Crystal; Symmetry; Functional; Result
Ba5 O2 P2; Ima2, No. 46; r²SCAN+rVV10; "rms displacement at 298 K (Ba, a) 0.127 Å; rms displacement at 298 K (Ba, b) 0.134 Å; rms displacement at 298 K (Ba, c) 0.138 Å; rms displacement at 298 K (P, a) 0.119 Å; rms displacement at 298 K (P, b) 0.134 Å; rms displacement at 298 K (P, c) 0.143 Å"
Ca3GeO4Cl2; Pnma; DFT (r2SCAN); "rms displacement at 298 K (Ca, a) 0.111 Å; rms displacement at 298 K (Ca, b) 0.096 Å; rms displacement at 298 K (Ca, c) 0.093 Å; rms displacement at 298 K (Ge, a) 0.082 Å; rms displacement at 298 K (Ge, b) 0.076 Å; rms displacement at 298 K (Ge, c) 0.072 Å"
Cr1 O2 Sn1; P6₃/mmc, No. 194; r²SCAN+U; "rms displacement at 298 K (Cr, c) 0.062 Å; rms displacement at 298 K (Cr, perpendicular to c) 0.057 Å; rms displacement at 298 K (Sn, c) 0.090 Å; rms displacement at 298 K (Sn, perpendicular to c) 0.087 Å; rms displacement at 298 K (O, c) 0.070 Å; rms displacement at 298 K (O, perpendicular to c) 0.071 Å"
La3ONSe2; C2/m; DFT (r2SCAN); "rms displacement at 298 K (N, a) 0.088 Å; rms displacement at 298 K (N, b) 0.087 Å; rms displacement at 298 K (N, c) 0.094 Å; rms displacement at 298 K (Se, a) 0.119 Å; rms displacement at 298 K (Se, b) 0.090 Å; rms displacement at 298 K (Se, c) 0.108 Å"
Ba2Fe3O8; P-1; r²SCAN+U; "rms displacement at 298 K (Ba, a) 0.093 Å; rms displacement at 298 K (Ba, b) 0.088 Å; rms displacement at 298 K (Ba, c) 0.099 Å; rms displacement at 298 K (Fe, a) 0.078 Å; rms displacement at 298 K (Fe, b) 0.081 Å; rms displacement at 298 K (Fe, c) 0.080 Å"
Te1 Zr2; Pnma, No. 62; DFT (r2SCAN); "rms displacement at 298 K (Zr, a) 0.075 Å; rms displacement at 298 K (Zr, b) 0.076 Å; rms displacement at 298 K (Zr, c) 0.073 Å; rms displacement at 298 K (Te, a) 0.071 Å; rms displacement at 298 K (Te, b) 0.070 Å; rms displacement at 298 K (Te, c) 0.073 Å"
Cu4 Fe1 Ge2 S7; C2, No. 5; DFT (r2SCAN); "rms displacement at 298 K (Cu, a) 0.120 Å; rms displacement at 298 K (Cu, b) 0.119 Å; rms displacement at 298 K (Cu, c) 0.118 Å; rms displacement at 298 K (Fe, a) 0.103 Å; rms displacement at 298 K (Fe, b) 0.095 Å; rms displacement at 298 K (Fe, c) 0.096 Å"
Hf3Ni2Si3; Cmcm; DFT (r2SCAN); "rms displacement at 298 K (Hf, a) 0.062 Å; rms displacement at 298 K (Hf, b) 0.060 Å; rms displacement at 298 K (Hf, c) 0.056 Å; rms displacement at 298 K (Ni, a) 0.068 Å; rms displacement at 298 K (Ni, b) 0.066 Å; rms displacement at 298 K (Ni, c) 0.085 Å"
Ba5 N5 P1; C2/m, No. 12; DFT (r2SCAN); "rms displacement at 298 K (N, a) 0.100 Å; rms displacement at 298 K (N, b) 0.112 Å; rms displacement at 298 K (N, c) 0.118 Å"
Fe1 P1 Se1; P2₁/c, No. 14; DFT (r2SCAN); "rms displacement at 298 K (Fe, a) 0.052 Å; rms displacement at 298 K (Fe, b) 0.051 Å; rms displacement at 298 K (Fe, c) 0.051 Å; rms displacement at 298 K (P, a) 0.062 Å; rms displacement at 298 K (P, b) 0.059 Å; rms displacement at 298 K (P, c) 0.062 Å"
Cd1 In1 P1 Se1; R3m, No. 160; r²SCAN+rVV10; "rms displacement at 298 K (Cd, c) 0.125 Å; rms displacement at 298 K (Cd, perpendicular to c) 0.143 Å; rms displacement at 298 K (In, c) 0.118 Å; rms displacement at 298 K (In, perpendicular to c) 0.108 Å; rms displacement at 298 K (P, c) 0.113 Å; rms displacement at 298 K (P, perpendicular to c) 0.102 Å"
infinite-layer CaCuO₂; -; DFT (r2SCAN); "rms displacement at 298 K (Ca, c) 0.076 Å; rms displacement at 298 K (Ca, perpendicular to c) 0.077 Å; rms displacement at 298 K (Cu, c) 0.088 Å; rms displacement at 298 K (Cu, perpendicular to c) 0.057 Å; rms displacement at 298 K (O, c) 0.106 Å; rms displacement at 298 K (O, perpendicular to c) 0.076 Å"
B2 O4 Yb1; Pbcn, No. 60; DFT (r2SCAN); "rms displacement at 298 K (Yb, a) 0.084 Å; rms displacement at 298 K (Yb, b) 0.090 Å; rms displacement at 298 K (Yb, c) 0.094 Å; rms displacement at 298 K (B, a) 0.077 Å; rms displacement at 298 K (B, b) 0.071 Å; rms displacement at 298 K (B, c) 0.112 Å"
MnFeP₄O₁₂ (manganese iron cyclotetraphosphate); C2/c, No. 15; r²SCAN+U; "rms displacement at 298 K (P, a) 0.085 Å; rms displacement at 298 K (P, b) 0.080 Å; rms displacement at 298 K (P, c) 0.095 Å; rms displacement at 298 K (O, a) 0.116 Å; rms displacement at 298 K (O, b) 0.124 Å; rms displacement at 298 K (O, c) 0.118 Å"
LaGeSbO6; P312; DFT (r2SCAN); "rms displacement at 298 K (La, c) 0.064 Å; rms displacement at 298 K (La, perpendicular to c) 0.085 Å; rms displacement at 298 K (Ge, c) 0.072 Å; rms displacement at 298 K (Ge, perpendicular to c) 0.060 Å; rms displacement at 298 K (Sb, c) 0.068 Å; rms displacement at 298 K (Sb, perpendicular to c) 0.057 Å"
K2NaGaAs2; Ibam; r²SCAN+rVV10; "rms displacement at 298 K (K, a) 0.152 Å; rms displacement at 298 K (K, b) 0.144 Å; rms displacement at 298 K (K, c) 0.160 Å; rms displacement at 298 K (Na, a) 0.124 Å; rms displacement at 298 K (Na, b) 0.153 Å; rms displacement at 298 K (Na, c) 0.124 Å"